DFT results

| crystal | method | remark | result |
|---|---|---|---|
| Pt(111)/rock salt-type NaCl(110) | r2SCAN+rVV10 | this method failed a lab check: a work of adhesion's change between two substrates | reversible work per unit area to separate the interface into two free surfaces 0.66 J/m^2; work of adhesion (capped at twice the metal surface energy) 0.66 J/m^2; equilibrium wetting angle θ$_{eq}$ 133 ° |
| Pnma GeSe(100) on Fm-3m Li3Sb(110) | r2SCAN+rVV10 | - | work per unit area to separate the interface into two free surfaces 0.60 J/m^2; d$_{min}$ (film–substrate) 2.60 Å; interface dipole potential step ΔV 0.03 eV |